According to RPBE on rescaled r²SCAN geometries, F trapped at a vacancy of C in Ti2AlC (P63/mmc) (remark: not checked against measurements) has a log10 of the vacancy concentration per host atom required to trap 50% of the F at 100 °C of -15.7, a log10 of the vacancy concentration per host atom required to trap 50% of the F at 400 °C of -8.7 and a log10 of the vacancy concentration per host atom required to trap 50% of the F at 800 °C of -5.5.
At the RPBE on rescaled r²SCAN geometries level, F trapped at a vacancy of Nb in Nb4N3 (I4/mmm) (the lowest of the inequivalent Nb sites) (remark: not checked against measurements; the lowest interstitial has a host atom off its site, which may take a high barrier to reach) shows a log10 of the vacancy concentration per host atom required to trap 50% of the F at 100 °C of -24.5, a log10 of the vacancy concentration per host atom required to trap 50% of the F at 400 °C of -13.6 and a log10 of the vacancy concentration per host atom required to trap 50% of the F at 800 °C of -8.5.